Computed values

With r²SCAN+rVV10, we obtain for one Ne atom in amorphous AlN (at one cell's bottleneck, in a ring of 4 Al and 4 N atoms, centred 1.24 Å from the nearest atom of the undisturbed glass, closest contact Ne to Al 1.94 Å, at the transition state) (remark: a learned potential made the glass; bonds of the glass change) a highest harmonic vibrational wavenumber of the guest in the rigid glass of 480 1/cm and a 2nd highest harmonic vibrational wavenumber of the guest in the rigid glass of 340 1/cm.

Calculations on one N2 molecule in hydrogen-free silicon oxycarbide glass with 9 atomic percent carbon (simulated as Si₄₂C₁₀O₆₄) (site of lowest insertion energy in one supercell, nearest atom of the unperturbed glass 3.22 Å from its center, tightest contact N–O 3.04 Å, thermal motion neglected) with r²SCAN+rVV10 (remark: the glass is a bond-switching model; for the intact gas, which may also react with the glass) yield a highest harmonic vibrational wavenumber of the guest in the rigid glass of 2500 1/cm, a 2nd highest harmonic vibrational wavenumber of the guest in the rigid glass of 120 1/cm, a 3rd highest harmonic vibrational wavenumber of the guest in the rigid glass of 60 1/cm, a 4th highest harmonic frequency of the guest (host atoms fixed) of 50 1/cm and a 5th highest harmonic frequency of the guest (host atoms fixed) of 40 1/cm.

With r²SCAN+rVV10, we obtain for one H2 molecule in fluorosilicate glass (SiOF) with 7% F (modelled as Si36F8O68) (at one cell's lowest site, centred 2.97 Å from the nearest atom of the undisturbed glass, closest contact H to F 2.82 Å, at rest) (remark: the glass is a bond-switching model) a highest harmonic vibrational wavenumber of the guest in the rigid glass of 4360 1/cm, a 2nd highest harmonic vibrational wavenumber of the guest in the rigid glass of 200 1/cm, a 3rd highest harmonic vibrational wavenumber of the guest in the rigid glass of 150 1/cm and a 4th highest harmonic frequency of the guest (host atoms fixed) of 130 1/cm.

Calculations on one N2 molecule in amorphous SiOCN (hydrogen content 11 at.%, cell composition Si₄₀O₄₀N₁₈C₁₀H₁₄) (at one cell's bottleneck, in a ring of 10 Si, 2 C, 2 N and 6 O atoms, centred 2.19 Å from the nearest atom of the undisturbed glass, closest contact N to H 2.31 Å, at the transition state) with r²SCAN+rVV10 (remark: the glass is a bond-switching model; for the intact gas, which may also react with the glass) yield a highest harmonic vibrational wavenumber of the guest in the rigid glass of 2480 1/cm, a 2nd highest harmonic vibrational wavenumber of the guest in the rigid glass of 290 1/cm, a 3rd highest harmonic vibrational wavenumber of the guest in the rigid glass of 250 1/cm, a 4th highest harmonic frequency of the guest (host atoms fixed) of 210 1/cm and a 5th highest harmonic frequency of the guest (host atoms fixed) of 160 1/cm.

With r²SCAN+rVV10, we obtain for one H2O molecule in amorphous Si₄₄O₆₆ cell representing SiOₓ at x = 1.5 (site of lowest insertion energy in one supercell, nearest atom of the unperturbed glass 2.69 Å from its center, tightest contact H–O 1.88 Å, thermal motion neglected) (remark: the glass is a bond-switching model) a highest harmonic vibrational wavenumber of the guest in the rigid glass of 3810 1/cm, a 2nd highest harmonic vibrational wavenumber of the guest in the rigid glass of 3630 1/cm, a 3rd highest harmonic vibrational wavenumber of the guest in the rigid glass of 1550 1/cm, a 4th highest harmonic frequency of the guest (host atoms fixed) of 580 1/cm, a 5th highest harmonic frequency of the guest (host atoms fixed) of 390 1/cm and a 6th highest harmonic frequency of the guest (host atoms fixed) of 350 1/cm.

Calculations on one HF molecule in SiO₂ in the amorphous state (site of lowest insertion energy in one supercell, nearest atom of the unperturbed glass 2.78 Å from its center, tightest contact H–O 1.78 Å, thermal motion neglected) with r²SCAN+rVV10 (remark: a learned potential made the glass) yield a highest harmonic vibrational wavenumber of the guest in the rigid glass of 3660 1/cm, a 2nd highest harmonic vibrational wavenumber of the guest in the rigid glass of 680 1/cm, a 3rd highest harmonic vibrational wavenumber of the guest in the rigid glass of 590 1/cm, a 4th highest harmonic frequency of the guest (host atoms fixed) of 160 1/cm, a 5th highest harmonic frequency of the guest (host atoms fixed) of 100 1/cm and a 6th highest harmonic frequency of the guest (host atoms fixed) of 60 1/cm.

Calculations on one N2 molecule in HfSiO₄ in the amorphous state (at the saddle point of the hop through one cell's limiting aperture, centered 1.55 Å from the closest atom of the undeformed glass, nearest contact N–O 2.42 Å) with r²SCAN+rVV10 (remark: a learned potential made the glass; bonds of the glass change; what the saddle joins is unconfirmed; the top is approximate, as no saddle converged) yield a highest harmonic vibrational wavenumber of the guest in the rigid glass of 2460 1/cm, a 2nd highest harmonic vibrational wavenumber of the guest in the rigid glass of 340 1/cm, a 3rd highest harmonic vibrational wavenumber of the guest in the rigid glass of 260 1/cm, a 4th highest harmonic frequency of the guest (host atoms fixed) of 150 1/cm and a 5th highest harmonic frequency of the guest (host atoms fixed) of 70 1/cm.

With r²SCAN+rVV10, we obtain for one Ar atom in Si₄O₅N₂ in the amorphous state (diffusion-path bottleneck for a single cell, surrounding ring of 6 Si, 3 N and 3 O, nearest atom of the undisturbed glass 2.01 Å from the centre, closest gas–glass pair Ar–O at 2.62 Å, evaluated at the transition state) (remark: a learned potential made the glass) a highest harmonic vibrational wavenumber of the guest in the rigid glass of 260 1/cm and a 2nd highest harmonic vibrational wavenumber of the guest in the rigid glass of 230 1/cm.

With r²SCAN+rVV10, we obtain for one H2O molecule in p-OSG (SiCOH) with 2 CH3 per 3 Si (cell composition Si₂₇C₁₈O₄₅H₅₄) (site of lowest insertion energy in one supercell, nearest atom of the unperturbed glass 2.37 Å from its center, tightest contact H–O 2.02 Å, thermal motion neglected) (remark: the glass is a bond-switching model) a highest harmonic vibrational wavenumber of the guest in the rigid glass of 3810 1/cm, a 2nd highest harmonic vibrational wavenumber of the guest in the rigid glass of 3700 1/cm, a 3rd highest harmonic vibrational wavenumber of the guest in the rigid glass of 1620 1/cm, a 4th highest harmonic frequency of the guest (host atoms fixed) of 460 1/cm, a 5th highest harmonic frequency of the guest (host atoms fixed) of 370 1/cm and a 6th highest harmonic frequency of the guest (host atoms fixed) of 320 1/cm.

Calculations on one CO2 molecule in P2O5-SiO2 glass with an atomic ratio Si:P of 8:1 (model composition Si₃₂P₄O₇₄) (site of lowest insertion energy in one supercell, nearest atom of the unperturbed glass 2.86 Å from its center, tightest contact C–O 2.83 Å, thermal motion neglected) with r²SCAN+rVV10 (remark: the glass is a bond-switching model) yield a 7th highest harmonic frequency of the guest (host atoms fixed) of 80 1/cm, a 8th highest harmonic frequency of the guest (host atoms fixed) of 80 1/cm and a 9th highest harmonic frequency of the guest (host atoms fixed) of 40 1/cm.

With r²SCAN+rVV10, we obtain for one Kr atom in ZrO₂ in the amorphous state (site of lowest insertion energy in one supercell, nearest atom of the unperturbed glass 2.26 Å from its center, tightest contact Kr–O 2.53 Å, thermal motion neglected) (remark: a learned potential made the glass; bonds of the glass change) a highest harmonic vibrational wavenumber of the guest in the rigid glass of 210 1/cm, a 2nd highest harmonic vibrational wavenumber of the guest in the rigid glass of 150 1/cm and a 3rd highest harmonic vibrational wavenumber of the guest in the rigid glass of 90 1/cm.

Calculations on one Ar atom in hydrogenated amorphous silicon nitride (a-SiN:H, 20 at.% H, Si₄₄N₆₂H₂₆ supercell) (saddle-point configuration at the bottleneck of a single glass model, ring made of 7 Si and 7 N, centered 1.72 Å from the nearest atom of the undeformed glass, closest gas–glass pair Ar–H at 2.33 Å) with r²SCAN+rVV10 (remark: the glass is a bond-switching model; bonds of the glass change) yield a highest harmonic vibrational wavenumber of the guest in the rigid glass of 310 1/cm and a 2nd highest harmonic vibrational wavenumber of the guest in the rigid glass of 220 1/cm.

With r²SCAN+rVV10, we obtain for one CH4 molecule in hydrogenated amorphous silicon, with 10% H (modelled as H12Si108) (at one cell's lowest site, centred 2.25 Å from the nearest atom of the undisturbed glass, closest contact H to H 2.07 Å, at rest) (remark: a learned potential made the glass) a 13th highest harmonic frequency of the guest (host atoms fixed) of 200 1/cm, a 14th highest harmonic frequency of the guest (host atoms fixed) of 160 1/cm and a 15th highest harmonic frequency of the guest (host atoms fixed) of 110 1/cm.

Calculations on one Xe atom in Si₃₆O₇₅H₆ model of amorphous SiO₂ with a 1:6 OH-to-Si ratio (site of lowest insertion energy in one supercell, nearest atom of the unperturbed glass 3.24 Å from its center, tightest contact Xe–O 3.29 Å, thermal motion neglected) with r²SCAN+rVV10 (remark: the glass is a bond-switching model) yield a highest harmonic vibrational wavenumber of the guest in the rigid glass of 60 1/cm, a 2nd highest harmonic vibrational wavenumber of the guest in the rigid glass of 50 1/cm and a 3rd highest harmonic vibrational wavenumber of the guest in the rigid glass of 30 1/cm.

With r²SCAN+rVV10, we obtain for one He atom in Ta₂O₅ in the amorphous state (site of lowest insertion energy in one supercell, nearest atom of the unperturbed glass 3.16 Å from its center, tightest contact He–O 3.16 Å, thermal motion neglected) (remark: a learned potential made the glass) a highest harmonic vibrational wavenumber of the guest in the rigid glass of 80 1/cm.

With r²SCAN+rVV10, we obtain for one H2O molecule in InGaZnO₄ in the amorphous state (at the saddle point of the hop through one cell's limiting aperture, centered 1.65 Å from the closest atom of the undeformed glass, nearest contact H–O 1.35 Å) (remark: a learned potential made the glass; bonds of the glass change; for the intact gas, which may also react with the glass; the gas reacts beyond the saddle) a 7th highest harmonic frequency of the guest (host atoms fixed) of 610 1/cm and a 8th highest harmonic frequency of the guest (host atoms fixed) of 370 1/cm.

With r²SCAN+rVV10, we obtain for one Ar atom in CH₂-bridged OSG (SiCOH) with CH₂ at 25% of the bridging sites (modeled as Si₃₂C₁₆O₄₈H₃₂) (site of lowest insertion energy in one supercell, nearest atom of the unperturbed glass 2.75 Å from its center, tightest contact Ar–H 2.85 Å, thermal motion neglected) (remark: the glass is a bond-switching model) a highest harmonic vibrational wavenumber of the guest in the rigid glass of 70 1/cm, a 2nd highest harmonic vibrational wavenumber of the guest in the rigid glass of 60 1/cm and a 3rd highest harmonic vibrational wavenumber of the guest in the rigid glass of 30 1/cm.

With r²SCAN+rVV10, we obtain for one H2 molecule in Si₂N₂O in the amorphous state (site of lowest insertion energy in one supercell, nearest atom of the unperturbed glass 2.44 Å from its center, tightest contact H–O 2.21 Å, thermal motion neglected) (remark: a learned potential made the glass) a highest harmonic vibrational wavenumber of the guest in the rigid glass of 4320 1/cm, a 2nd highest harmonic vibrational wavenumber of the guest in the rigid glass of 560 1/cm, a 3rd highest harmonic vibrational wavenumber of the guest in the rigid glass of 510 1/cm, a 4th highest harmonic frequency of the guest (host atoms fixed) of 440 1/cm, a 5th highest harmonic frequency of the guest (host atoms fixed) of 400 1/cm and a 6th highest harmonic frequency of the guest (host atoms fixed) of 250 1/cm.

Calculations on one Ar atom in a-SiCN:H (21 at.% H, Si₄₆N₃₂C₂₆H₂₈) (geometry: transition state, site: bottleneck of one cell, ring atoms: 11 Si, 5 C, 6 N, center to nearest atom of undisturbed glass: 1.69 Å, closest contact: Ar–H 2.24 Å) with r²SCAN+rVV10 (remark: the glass is a bond-switching model) yield a highest harmonic vibrational wavenumber of the guest in the rigid glass of 230 1/cm and a 2nd highest harmonic vibrational wavenumber of the guest in the rigid glass of 70 1/cm.

Calculations on one Ne atom in amorphous Nb2O5 (at one cell's bottleneck, in a ring of 5 Nb and 5 O atoms, centred 2.02 Å from the nearest atom of the undisturbed glass, closest contact Ne to O 2.32 Å, at the transition state) with r²SCAN+rVV10 (remark: a learned potential made the glass; the top is approximate, as no saddle converged) yield a highest harmonic vibrational wavenumber of the guest in the rigid glass of 320 1/cm and a 2nd highest harmonic vibrational wavenumber of the guest in the rigid glass of 300 1/cm.

With r²SCAN+rVV10, we obtain for one NO molecule in hydrogenated amorphous carbon (a-C:H) with 36% H (modelled as C96H54) (at one cell's bottleneck, in a ring of 26 C atoms, centred 1.38 Å from the nearest atom of the undisturbed glass, closest contact N to H 1.56 Å, at the transition state) (remark: the glass is a bond-switching model; the search can miss sites where the gas takes an electron or reacts; the barrier is only a lower bound for its path) a highest harmonic vibrational wavenumber of the guest in the rigid glass of 1780 1/cm, a 2nd highest harmonic vibrational wavenumber of the guest in the rigid glass of 450 1/cm, a 3rd highest harmonic vibrational wavenumber of the guest in the rigid glass of 330 1/cm, a 4th highest harmonic frequency of the guest (host atoms fixed) of 230 1/cm and a 5th highest harmonic frequency of the guest (host atoms fixed) of 210 1/cm.

Calculations on one He atom in hydrogenated amorphous silicon carbonitride (SiCN:H) with 39% H (modelled as Si36N22C28H54) (at one cell's lowest site, centred 2.68 Å from the nearest atom of the undisturbed glass, closest contact He to H 2.68 Å, at rest) with r²SCAN+rVV10 (remark: the glass is a bond-switching model) yield a highest harmonic vibrational wavenumber of the guest in the rigid glass of 70 1/cm.

Calculations on one NH3 molecule in hydrogenated a-SiC containing 42 atom % H (Si₄₀C₄₄H₆₀ supercell) (guest stationary in the most stable position of one cell, its centre 1.76 Å from the nearest atom of the empty glass, nearest guest–host pair H–H at 1.82 Å) with r²SCAN+rVV10 (remark: the glass is a bond-switching model) yield a highest harmonic vibrational wavenumber of the guest in the rigid glass of 3460 1/cm, a 2nd highest harmonic vibrational wavenumber of the guest in the rigid glass of 3410 1/cm, a 3rd highest harmonic vibrational wavenumber of the guest in the rigid glass of 3310 1/cm, a 4th highest harmonic frequency of the guest (host atoms fixed) of 1600 1/cm, a 5th highest harmonic frequency of the guest (host atoms fixed) of 1590 1/cm and a 6th highest harmonic frequency of the guest (host atoms fixed) of 1310 1/cm.

With r²SCAN+rVV10, we obtain for one Ne atom in amorphous TiO2 (at one cell's bottleneck, in a ring of 7 Ti and 7 O atoms, centred 1.62 Å from the nearest atom of the undisturbed glass, closest contact Ne to O 2.18 Å, at the transition state) (remark: a learned potential made the glass; bonds of the glass change; the barrier is only a lower bound for its path) a highest harmonic vibrational wavenumber of the guest in the rigid glass of 400 1/cm and a 2nd highest harmonic vibrational wavenumber of the guest in the rigid glass of 250 1/cm.

With r²SCAN+rVV10, we obtain for one CO2 molecule in OSG network (SiCOH) of composition Si₂₂C₂₂O₃₃H₆₆ with as many CH3 groups as silicon atoms (site of lowest insertion energy in one supercell, nearest atom of the unperturbed glass 2.42 Å from its center, tightest contact O–H 2.48 Å, thermal motion neglected) (remark: the glass is a bond-switching model) a highest harmonic vibrational wavenumber of the guest in the rigid glass of 2410 1/cm, a 2nd highest harmonic vibrational wavenumber of the guest in the rigid glass of 1360 1/cm, a 3rd highest harmonic vibrational wavenumber of the guest in the rigid glass of 640 1/cm, a 4th highest harmonic frequency of the guest (host atoms fixed) of 630 1/cm, a 5th highest harmonic frequency of the guest (host atoms fixed) of 120 1/cm and a 6th highest harmonic frequency of the guest (host atoms fixed) of 90 1/cm.

Calculations on one H2 molecule in amorphous SiBCN with 8% H (modelled as Si28B24N54C8H10) (at one cell's lowest site, centred 2.82 Å from the nearest atom of the undisturbed glass, closest contact H to H 2.68 Å, at rest) with r²SCAN+rVV10 (remark: the glass is a bond-switching model; for the intact gas, which may also react with the glass) yield a highest harmonic vibrational wavenumber of the guest in the rigid glass of 4310 1/cm, a 2nd highest harmonic vibrational wavenumber of the guest in the rigid glass of 350 1/cm, a 3rd highest harmonic vibrational wavenumber of the guest in the rigid glass of 230 1/cm and a 4th highest harmonic frequency of the guest (host atoms fixed) of 170 1/cm.

With r²SCAN+rVV10, we obtain for one Ne atom in amorphous sp²-bonded BN (at one cell's lowest site, centred 2.9 Å from the nearest atom of the undisturbed glass, closest contact Ne to B 2.93 Å, at rest) (remark: the glass is a bond-switching model; bonds of the glass change; counted from a lower form of the glass) a highest harmonic vibrational wavenumber of the guest in the rigid glass of 110 1/cm, a 2nd highest harmonic vibrational wavenumber of the guest in the rigid glass of 80 1/cm and a 3rd highest harmonic vibrational wavenumber of the guest in the rigid glass of 50 1/cm.

Calculations on one H2 molecule in organosilicate glass (SiCOH) with one methyl group to three Si (modelled as Si30C10O55H30) (at one cell's bottleneck, centred 2.01 Å from the nearest atom of the undisturbed glass, closest contact H to H 2.19 Å, at the transition state) with r²SCAN+rVV10 (remark: the glass is a bond-switching model) yield a highest harmonic vibrational wavenumber of the guest in the rigid glass of 4410 1/cm, a 2nd highest harmonic vibrational wavenumber of the guest in the rigid glass of 360 1/cm, a 3rd highest harmonic vibrational wavenumber of the guest in the rigid glass of 220 1/cm and a 4th highest harmonic frequency of the guest (host atoms fixed) of 190 1/cm.

With r²SCAN+rVV10, we obtain for one H2O molecule in amorphous Si₄₀O₇₀ cell representing SiOₓ at x = 1.75 (at the top of the barrier for crossing a ring of 7 Si and 6 O at one periodic cell's bottleneck, centred 2.37 Å from the nearest atom of the undisturbed structure, closest gas–glass contact H–O 1.94 Å) (remark: the glass is a bond-switching model) a highest harmonic vibrational wavenumber of the guest in the rigid glass of 3850 1/cm, a 2nd highest harmonic vibrational wavenumber of the guest in the rigid glass of 3760 1/cm, a 3rd highest harmonic vibrational wavenumber of the guest in the rigid glass of 1620 1/cm, a 4th highest harmonic frequency of the guest (host atoms fixed) of 440 1/cm, a 5th highest harmonic frequency of the guest (host atoms fixed) of 310 1/cm and a 6th highest harmonic frequency of the guest (host atoms fixed) of 280 1/cm.